{"compound": "ZrTiCu", "space_group": "I4mm", "method": "r²SCAN", "mean imaginary dielectric constant ε₂ due to interband transitions at wavelengths of 800 to 2500 nm": 42}
{"compound": "RaFe2OS2", "space_group": "Pmmn", "method": "HSE", "theoretical smallest direct gap [eV]": 3.05, "bandgap calculated with spin–orbit coupling (SOC) [eV]": 2.95}
{"compound": "MgSeO4", "space_group": "Cmce", "method": "r2SCAN + spin-orbit coupling", "valence-band spin splitting [meV]": 0.00, "valence-band linear Rashba/Dresselhaus spin-splitting coefficient [eV Å]": 0.00, "spin splitting ΔCB [meV]": 0.00, "linear spin-splitting coefficient of the conduction band [eV Å]": 0.00}
{"compound": "Dy3NSe3", "space_group": "Pnma", "method": "HSE", "remark": "4f levels left out", "theoretical bandgap energy [eV]": 1.95}
{"compound": "Rb3Li2AuF9", "space_group": "P-3m1", "method": "r²SCAN", "me* in the ab plane [m_0]": 5.4}
{"compound": "hexagonal Hg2NBr", "method": "r2SCAN+rVV10", "density-of-states mass of conduction electrons [m_0]": 0.29, "conduction-band effective DOS at 300 K [per cm³]": 3.9e+18, "gap to the next-higher conduction band [eV]": 1.60, "hole effective mass [m_0]": 0.95, "density of states effective mass of holes [m_0]": 2.5, "Nv at 300 K [per cm³]": 1e+20}
{"compound": "Sr2Ag3Al4Sn", "space_group": "P-4m2", "method": "r²SCAN", "principal component of the electric field gradient at the strontium site [×10²¹ V/m²]": 3.15, "Sr quadrupolar asymmetry parameter ηQ": 0.62, "Sr quadrupolar coupling constant CQ (absolute value) [MHz]": 23.3, "highest NQR transition frequency for Sr [MHz]": 3.75, "principal component of the electric field gradient at the tin site [×10²¹ V/m²]": -10.2, "Sn quadrupolar asymmetry parameter ηQ": 0.00}
{"compound": "LaWN3", "space_group": "P4mm", "method": "r²SCAN", "L* value": 62, "CIE 1976 a* coordinate": 0.00, "colour coordinate b*": -5, "CIELAB chroma C*": 5}
{"compound": "Mg2GaSn", "space_group": "P4/mmm", "method": "r²SCAN", "Ga 4s electron count per atom (filled states)": 1.6, "EF-referenced center of mass of the occupied Ga 4s partial DOS [eV]": -5.69, "Ga 4p electron count per atom (filled states)": 2.7, "EF-referenced center of mass of the occupied Ga 4p partial DOS [eV]": -3.12, "Sn 5s electron count per atom (filled states)": 1.6, "EF-referenced center of mass of the occupied Sn 5s partial DOS [eV]": -7.34}
{"compound": "UCoGe", "space_group": "Pnma", "method": "r²SCAN", "net spin moment [Bohr magnetons per atom]": 0.38, "expt.": "saturation moment per atom 0.017 μB (ordered moment, per U)"}
{"compound": "LiPd6Pt", "space_group": "Fm-3m", "method": "r²SCAN", "unscreened free-carrier plasma energy ħω_p [eV]": 5.82, "energy of the lowest plasmon mode [eV]": 7.52, "LSPR quality factor −ε′/ε″ (λ = 633 nm)": 1.4, "αs (opaque sample) [%]": 22, "daylight transmission at 10 nm thickness [%]": 28, "mean imaginary dielectric constant ε₂ due to interband transitions at wavelengths of 800 to 2500 nm": 58}
{"compound": "SrAu2GaSn", "space_group": "I-4m2", "method": "r²SCAN", "nearest-neighbour Au–Ga distance [Å]": 2.72, "nearest-neighbour Au–Sn distance [Å]": 2.72, "nearest-neighbour Sr–Au distance [Å]": 3.45}
{"compound": "Ba3As2O6", "space_group": "P-1", "method": "r²SCAN", "Ba 5p electron count per atom (filled states)": 5.9, "occupied Ba 5p band center relative to the valence band maximum [eV]": -11.51, "As 4s electron count per atom (filled states)": 1.2, "occupied As 4s band center relative to the valence band maximum [eV]": -6.96, "As 4p electron count per atom (filled states)": 1.8, "occupied As 4p band center relative to the valence band maximum [eV]": -3.65}
{"compound": "Cu2InGaSe4", "space_group": "I-42m", "method": "r²SCAN", "CBM effective mass [m_0]": 0.05}
{"compound": "TbNiGa", "space_group": "Pnma", "method": "r²SCAN", "plasma energy [eV]": 3.40, "rms Fermi velocity ⟨v_F²⟩^(1/2) [×10⁵ m/s]": 3.67, "resistivity–mean free path product (ρλ) [×10⁻¹⁶ Ω m²]": 16.8, "min. plasma freq. [eV]": 2.85, "maximum plasma energy ħω_p [eV]": 3.84, "best-axis ρλ [×10⁻¹⁶ Ω m²]": 13.6}
{"compound": "ordered Ta0.8Nb0.2W", "space_group": "P4/mmm", "method": "r²SCAN", "unscreened free-carrier plasma energy ħω_p [eV]": 7.72, "minimum principal-axis bare plasma energy ħω_p,min [eV]": 7.33, "LSPR quality factor −ε′/ε″ (λ = 633 nm)": 0.23, "αs (opaque sample) [%]": 35, "daylight transmission at 10 nm thickness [%]": 27, "spectral width of the hyperbolic regime [eV]": 0.00}